[DFT-r2SCAN] Nb3ZrO8 [Cmmm], +2.4% biaxial strain in the (010) plane: atomic volume = 10.8 Å³ per atom
[DFT-r2SCAN] tetragonal TiNbSi2 [P4/mmm]: C13 = 52.26 GPa, C33 = 307.6 GPa, C44 = 20.60 GPa, Voigt-Reuss-Hill Poisson ratio ν_VRH = 0.346